Simulation summary

Compound; Symmetry; Case; Theory; Remark; Result
the gas-phase dissociative electron attachment e⁻ + WF(NH2) → WF + NH2⁻; -; -; CCSD(T)//ωB97X-D3(BJ); "not checked against measurements; a ground state's spin is unsure"; thermodynamic threshold (T = 0 K) 3.72 eV
the gas-phase ion-pair formation e⁻ + SiCpCl2 → SiCpCl⁺ + Cl⁻ + e⁻; -; -; r2SCAN-D4//ωB97X-D3(BJ); not checked against measurements; thermodynamic threshold (T = 0 K) 7.05 eV
As2Se3; C2/m; interstitial W; HSE06; -; "d_min(W–Se), q = +5 2.40 angstrom; d_min(W–Se), q = +4 2.43 angstrom; d_min(W–Se), q = +2 2.27 angstrom; d_min(W–Se), q = 0 2.34 angstrom; d_min(W–Se), q = -2 2.28 angstrom"
amorphous HfO2 with 6.7×10¹⁴ OH/cm²; -; reaction O-H* + AlMe2(OiPr) → O-AlMe2* + iPrOH (AlMe2(OiPr) = isopropoxodimethylaluminium), 1.19 nm² cell, gas at 10 Pa; transition-state theory on rev-vdW-DF2//r2SCAN+rVV10; "this method missed its lab check on sticking probabilities; one patch of a glass that a learned potential made"; log10 of the fraction of impinging molecules that react at 250 °C 0.0
amorphous In-Ga-Zn oxide (In:Ga:Zn = 10:1:1); -; O atom (bonded to 3 In and 1 Ga at 1.98 to 2.58 Å), defect-free, quenched sample 3; r2SCAN with semicore states; "such values missed their lab check; a learned potential made the glass; the sign means little, as η is near 1"; ¹⁷O quadrupole coupling C_Q (eQV_zz/h) 3.20 MHz
indium gallium oxide (amorphous, 1 In per 2 Ga); -; "O atom (neighbours Ga at 1.97 Å (which has 4 O), Ga at 2.02 Å (5 O), In at 2.17 Å (6 O), Ga at 2.24 Å (4 O); 2.66 Å from the defect) at an O vacancy (charge +1; the missing O was bonded to 3 Ga; nearest metals Ga at 1.6 Å, Ga at 1.9 Å, Ga at 2.2 Å, In at 3.2 Å and Ga at 3.7 Å)"; LAK on r2SCAN geometries; "not checked against measurements; a learned potential made the glass; this form is never the stable one in HSE06"; "isotropic component of the ¹⁷O hyperfine tensor -117 MHz; ¹⁷O HFC tensor principal value of least magnitude -98.0 MHz; ¹⁷O hyperfine principal value (intermediate in magnitude) -99.0 MHz; ¹⁷O hyperfine tensor eigenvalue of greatest magnitude -156 MHz"
amorphous In-Ga-Zn oxide (In:Ga:Zn = 1:3:2); -; "H atom (neighbours Ga at 1.60 Å (which has 3 O), Zn at 1.85 Å (3 O); nearest O at 2.64 and 2.65 Å) at an O vacancy holding two H (charge +1; as one H on metal and a hydroxyl; the missing O was bonded to 2 Ga and 2 Zn; nearest metals Zn at 1.7 Å, Ga at 1.9 Å, Ga at 2.3 Å, Zn at 2.5 Å and Ga at 3.4 Å)"; LAK on r2SCAN geometries; "a learned potential made the glass; it may ionize in a larger cell; this form is never the stable one in HSE06"; s-like net spin within the atom's PAW radius 0.009 electrons
gaseous Ga(SiH3)2; -; name: bis(silyl)gallium; ωB97X-D3(BJ); -; "distance from the gallium centre to a ligand silicon atom 2.415 angstrom; angle Si-Ga-Si 126 °"